## Nb₃SbSnZr₃ [R3, No. 146], +1.12% [11̄00]/[0001] shear strain
DFT-PBEsol results
mean NN distance: 2.766 angstrom
shortest Sn–neighbor distance in the first coordination shell: 2.986 angstrom
maximum distance from Sn to its first-shell neighbors: 3.066 angstrom